Computed values

We ran rev-vdW-DF2 on the band of the Hf-N stretch of N bonded to two C and Hf (mixed with the skeletal bend at N bonded to two C and Hf; the lower in wavenumber of 2 such; one mode per cell) at the reacting site after the step O-H* + HfCp(NMe2)3 → O-Hf(C5H5)(NMe2)2* + HNMe2 on (101) surface of α-cristobalite SiO2 with 4.9 Q³ silanols/nm² (1.6 nm² supercell) (remark: such values missed their lab check in r2SCAN+rVV10; the product may have lower forms) and found that its harmonic frequency is 479 1/cm.